Simulation summary

Calculations on Sr2Pd3AlSi4 (P-4m2) with r²SCAN yield a resistivity times mean free path along worst axis of 30.7 ×10⁻¹⁶ Ω m².
With r²SCAN, we obtain for Ca8AlSn2 (Immm) a unscreened plasma energy of free electrons of 2.41 eV, a least unscreened plasma energy over polarisations of 1.58 eV, a lowest plasmon of 10.89 eV, a sunlight absorbed by an opaque piece of 51 %, a daylight through a 10 nm film of 27 % and a width of hyperbolic range of 0.00 eV.
With r2SCAN+U+rVV10 shifted to the HSE06 gap, we obtain for CsKFe2Br8 (P-1) a refractive index at 589 nm (at 33° from b) of 1.89, a refractive index at 589 nm (at 51° from a) of 1.91 and a refractive index at 589 nm (at 27° from c) of 1.93.
With r²SCAN, we obtain for NbMn3Rh4 (P4/mmm) a mean Bader basin volume (Nb) of 12.4 Å³, a mean Bader basin volume (Mn) of 10.8 Å³ and a mean Bader basin volume (Rh) of 18.0 Å³.
Calculations on Sr6RhCu (P-31c) with r²SCAN yield a mean Bader basin volume (Sr) of 35.6 Å³, a mean Bader basin volume (Rh) of 68.0 Å³ and a mean Bader basin volume (Cu) of 60.7 Å³.
With r2SCAN+rVV10, we obtain for Ba2PmPaAs4 (P2/m) an electron mass (at 3° from [101]) of 0.27 m_e, an electron mass (along b) of 0.28 m_e and an electron mass (at 6° from [10−1]) of 0.95 m_e.
Calculations on C8H9BrO2 (Pnma) with r2SCAN+rVV10 shifted to the HSE06 gap yield a refractive index at 589 nm (along a) of 1.77, a refractive index at 589 nm (along b) of 1.89 and a refractive index at 589 nm (along c) of 1.77.
With r²SCAN, we obtain for CsIrPoO6 (Imma) a nearest neighbours (Ir–O) of 1.90 Å, a nearest neighbours (Po–O) of 2.09 Å and a nearest neighbours (Cs–O) of 3.18 Å.
Calculations on Nb3Rh3Ir2 (Pmmm) with r²SCAN yield a mean Bader charge (Nb) of 1.31 e, a mean Bader charge (Rh) of -0.57 e and a mean Bader charge (Ir) of -1.10 e.
Calculations on Y8PtGa2 (C2/m) with r²SCAN yield a formation energy of -0.49 eV per atom.
Calculations on Ru4ZnSi3 (P4/mmm) with r²SCAN yield a states at the Fermi level of 0.44 per eV per atom.
Calculations on Hf2ZrNi4Bi2Sb2 (I-42m) with r²SCAN yield an electron density of states mass of 2.0 m_e, an effective density of conduction states at 300 K of 7.2e+19 per cm³, a distance to the next conduction band of 0.00 eV, a hole mass of 0.99 m_e, a hole density of states mass of 1.6 m_e and an effective density of valence states at 300 K of 4.9e+19 per cm³.
With r²SCAN, we obtain for Chevrel-phase NdMo6S8 an interband ε2 (3 eV) of 14 and an interband ε2 (5 eV) of 11.
Calculations on Gd6RuCl10 (P-1) with r2SCAN+rVV10 yield an energy above hull of 0.0 meV/atom, a cohesive energy of 4.87 eV/atom and a density of 4.91 g/cm³.
With r2SCAN+rVV10, we obtain for SrAlBi (Pnma) a nearest neighbours (Al–Al) of 2.72 Å, a nearest neighbours (Al–Bi) of 2.86 Å and a nearest neighbours (Sr–Bi) of 3.31 Å.
With r2SCAN+U, we obtain for Ba3ZnW2O9 (C2) a nearest neighbours (W–O) of 1.88 Å, a nearest neighbours (Zn–O) of 2.07 Å and a nearest neighbours (Ba–O) of 2.84 Å.
Calculations on Ca3ZrNb2N6 (C2/m) with r²SCAN yield a field gradient Vzz (Zr) of 1.20 ×10²¹ V/m², a field gradient's asymmetry (Zr) of 0.05, a quadrupole coupling size (Zr) of 5.10 MHz, a highest NQR line (Zr) of 1.53 MHz, a field gradient Vzz (Nb) of -1.32 ×10²¹ V/m² and a field gradient's asymmetry (Nb) of 0.03.
Calculations on Ba3Sc2Sb4 (C2/m) with r2SCAN+rVV10 yield an electron mass (at 3° from c) of 1.6 m_e, an electron mass (along b) of 1.6 m_e and an electron mass (at 3° from the normal to the bc plane) of 10 m_e.
With r²SCAN, we obtain for RbIn3Cr2O8(OH)6 (R-3m) a bulk over shear modulus of 1.44, a longitudinal sound speed of 4.31 km/s, a transverse sound speed of 2.59 km/s, a mean sound speed of 2.86 km/s, a Debye temperature of 369 K and a minimum lattice thermal conductivity of 0.99 W/(m K).
Calculations on La4Ni3Pt (Pmm2) with r²SCAN yield a plasma frequency of 4.33 eV, a rms Fermi velocity of 4.66 ×10⁵ m/s, a resistivity times mean free path of 12.8 ×10⁻¹⁶ Ω m², a lowest plasma frequency of 3.25 eV, a highest plasma frequency of 5.09 eV and a resistivity times mean free path along best axis of 9.45 ×10⁻¹⁶ Ω m².
Calculations on La4Bi2N (I4/mmm) with r2SCAN+rVV10 yield a quadrupole coupling size (N) of 2.23 MHz and a highest NQR line (N) of 1.67 MHz.
Calculations on Al2(SO4)(OH)3Cl·6H2O (C2/c) with r2SCAN+rVV10 yield a quadrupole coupling size (S) of 0.794 MHz, a highest NQR line (S) of 0.440 MHz, a field gradient Vzz (Cl) of -1.09 ×10²¹ V/m², a field gradient's asymmetry (Cl) of 0.09, a quadrupole coupling size (Cl) of 2.16 MHz and a highest NQR line (Cl) of 1.08 MHz.
With r2SCAN+rVV10, we obtain for Cs3Pb2I3Br4 (Immm) an energy above hull of 54 meV/atom, a cohesive energy of 2.98 eV/atom, a density of 4.51 g/cm³ and a formation energy with spin-orbit coupling of -1.363 eV/atom.
Calculations on FeAsP (Pmn21) with r²SCAN yield a formation energy of -0.27 eV per atom.